{"compound": "C2 N1 Ta1 Zr2", "space_group": "P3m1", "method": "PET-OMAD-S (machine-learned potential)", "single-crystal elastic constant C44 [GPa]": 179.9, "Poisson's ratio from the Hill-averaged bulk and shear moduli": 0.243, "longitudinal sound velocity vl (polycrystalline) [km s⁻¹]": 6.884, "vt (polycrystal) [km s⁻¹]": 4.013, "Debye temperature from elastic wave velocities [K]": 581.7}
{"compound": "Al2 Bi1 La1 O6", "space_group": "R32", "method": "MACE-MPA-0 (machine-learned potential)", "formation energy from the elements [eV atom⁻¹]": -2.83}
{"compound": "Na2 S1", "space_group": "P63/mmc", "method": "PBEsol", "calculated E_gap [eV]": 1.51}
{"compound": "Ge5Si", "space_group": "Imm2", "system": "-0.75% biaxial strain in the (001) plane", "method": "r2SCAN", "a [Å]": 3.953, "lattice parameter b [Å]": 11.85, "c-axis lattice parameter [Å]": 5.656, "ρ_calc [g/cc]": 4.902, "average distance from each atom to its closest neighbor [Å]": 2.412, "shortest bond length from Si to its first coordination sphere [Å]": 2.394}
{"compound": "K1 O6 Sc1 Zr2", "space_group": "I-42m", "system": "at p = 4.5 GPa", "method": "LDA", "V/N [A^3/atom]": 12.1}
{"compound": "S2 Sn1", "space_group": "I-42d", "experiment": "S2 Sn1 (CdI2 type, P-3m1): smallest direct gap 2.88 eV (single crystal, forbidden direct transitions, optical absorption)", "method": "HSE06", "calculated lowest direct bandgap [eV]": 2.903}
{"compound": "Mg2Zn3O5", "space_group": "Cm", "system": "+1.2% biaxial strain in the (001) plane", "method": "r2SCAN", "largest O–ligand distance in the first coordination shell [Å]": 1.991, "εzz (z normal to the (001) plane) [%]": -1.610}
{"compound": "Al3 As1 P2", "space_group": "P3m1", "system": "(10-10) biaxial strain, ε = +0.75%", "method": "HSE06@PBE", "calculated E_gap [eV]": 1.94}
{"compound": "Na1 S2 Yb1", "space_group": "R-3m", "method": "PBE", "remark": "4f levels left out", "hole effective mass mh* harmonically averaged over directions [mₑ]": 0.521}
{"compound": "hexagonal InN", "experiment": "band gap 0.7 eV (approximate)", "method": "r2SCAN", "remark": "doubtful: so small a gap may close between the k-points", "calculated E_gap [eV]": 0.10}
{"compound": "Ge1 Si2 Sn1", "space_group": "P-4m2", "system": "(001) biaxial strain, ε = -2%", "method": "LDA", "remark": "doubtful: the gap is so narrow that the bands may be crossed or inverted", "calculated lowest direct bandgap [eV]": 0.242}
{"compound": "MnPSe3", "system": "sheet", "method": "PBE", "remark": "not the ground state", "electronic DOS in a window of about ±0.2 eV centered on the Fermi energy [states/eV per atom]": 0.410, "spin polarization near EF [%]": 55.56, "maximum spin magnetic moment on a single atom [μ_B]": 4.016}